Ti4PtZn (P4/mmm) by DFT (LDA) -> density of states within about 0.2 eV of the Fermi level 0.755 states/eV per atom
Ba2Ag3In6 (P31m), neutral In vacancy (4-fold site), 33-atom cell by hybrid DFT (HSE06) -> density of states within about 0.4 eV of the Fermi level 0.439 states/eV per atom
CsFeF4 (P4/nmm), Rb_Cs center (site 2 of 2), 1-in-4 replacement by GAM (remark: not the ground state) -> calculated widest gap near the Fermi level 0.986 eV, calculated gap between filled and empty levels 0.986 eV
antimony phosphide (SbP) (R3m) by rVV10 -> volume 25.2 Å³ per atom
(110)-oriented pyrite-type lead dioxide surface, 7.6-Å-thick slab by DFT (LDA) -> electron affinity 7.13 eV
In (I4/mmm), As substituting for In, 1 in 32 by SevenNet-l3i5 (machine-learned potential) -> substitution energy 0.22 eV
Y2SSeH2 (P-3m1), (11-20) surface, 9.4 Å film by hybrid DFT (HSE06) -> electron affinity 2.59 eV
SrLaCuTe3 (P21/m) by PET-OMat-S (machine-learned potential) -> formation energy -1.25 eV per atom
IrAl6Si2 (P-62m) by PET-OMat-S (machine-learned potential) -> bulk modulus 96 GPa
Mg5Cu (P-62m), (10-10) surface, 4.6 Å film by DFT (LDA) -> work function 3.52 eV
MgAgCu2 (I-4m2) by EAM (force field) -> elastic constant C11 106.8 GPa, elastic constant C12 117.1 GPa, elastic constant C13 92.88 GPa, elastic constant C33 128.5 GPa, elastic constant C44 39.45 GPa
Ba5In2Sn (Fmmm) by BEEF-vdW -> density of states within about 0.4 eV of the Fermi level 1.143 states/eV per atom